Calculated properties

OH-terminated m-HfO2(-111) (terminal OH: 2.3 nm⁻², bridging OH: 2.3 nm⁻²), Mo atom (bonded to 6 C) of intact adsorbed Mo(CO)6, at a coverage of 0.76/nm² / r²SCAN+rVV10 (remark: a bond of the surface opens) / smallest bonded Mo–C distance: 1.99 Å / longest Mo–C bond length: 2.21 Å / height relative to the topmost heavy atom of the surface before adsorption: 2.1 Å
clean (110) surface of tungsten, Mo atom (bonded to 6 C) of intact adsorbed Mo(CO)6, at a coverage of 0.88/nm² / r²SCAN+rVV10 (remark: at best metastable, as a reacted form is lower) / smallest bonded Mo–C distance: 2.06 Å / longest Mo–C bond length: 2.14 Å / height relative to the topmost heavy atom of the surface before adsorption: 2.5 Å
clean (110) surface of NiAl, Mo atom (in C5MoO5; bonded to 5 C, and to 2 Ni and 2 Al of the surface) of reacted Mo(CO)6 (split into C5MoO5 (on Al and Ni) and CO (on Ni)), at a coverage of 1.08/nm² / r²SCAN+rVV10 (remark: other products may be lower) / smallest bonded Mo–C distance: 1.99 Å / longest Mo–C bond length: 2.06 Å / minimum adsorbate–substrate bond length d(Mo–Ni): 2.88 Å / d_max(Mo–Ni) to the surface: 2.90 Å / minimum adsorbate–substrate bond length d(Mo–Al): 3.04 Å / d_max(Mo–Al) to the surface: 3.05 Å
adsorbate-free Ge(100) with buckled Ge-Ge dimers in a p(2×2) arrangement, Mo atom (in C5MoO5; bonded to 5 C, and to 2 Ge of the surface) of reacted Mo(CO)6 (split into C5MoO5 (on Ge) and CO (on Ge)), at a coverage of 0.78/nm² / r²SCAN+rVV10 (remark: other products may be lower) / smallest bonded Mo–C distance: 2.00 Å / longest Mo–C bond length: 2.07 Å / minimum adsorbate–substrate bond length d(Mo–Ge): 2.73 Å / d_max(Mo–Ge) to the surface: 2.84 Å / height relative to the topmost heavy atom of the surface before adsorption: 2.0 Å